DFT results

DFT (r2SCAN) predicts that the 14 O atoms (those within 4 Å of the defect) at an O vacancy (charge 0; the missing O was bonded to 1 In, 1 Ga and 2 Zn; nearest metals Zn at 1.4 Å, Zn at 1.7 Å, In at 2.3 Å, Ga at 2.7 Å and Ga at 3.1 Å) in non-crystalline InGaZnO4 formed by cooling at 3 kelvin per picosecond (remark: not checked against measurements; a learned potential made the glass; includes a lasting rearrangement of the glass) has a site-averaged initial-state O 1s CLBE shift relative to the same sites without the defect of 0.04 eV.